Computed values

We ran HSE06 (partly with r2SCAN force constants) + T-matrix and Boltzmann transport on B replacing Ga (B<sub>Ga</sub>) in GaAs (neutral charge state, defect density 1×10²⁰ cm⁻³) (remark: the same calculation in r2SCAN missed its lab check) and found that its defect contribution to the mean phonon scattering rate at 0.5 THz is 0.016 ns⁻¹, its defect contribution to the mean phonon scattering rate at 1 THz is 0.30 ns⁻¹, its defect contribution to the mean phonon scattering rate at 1.5 THz is 2.2 ns⁻¹, its defect contribution to the mean phonon scattering rate at 2 THz is 15 ns⁻¹, its defect contribution to the mean phonon scattering rate at 3 THz is 71 ns⁻¹ and its defect contribution to the mean phonon scattering rate at 4 THz is 96 ns⁻¹.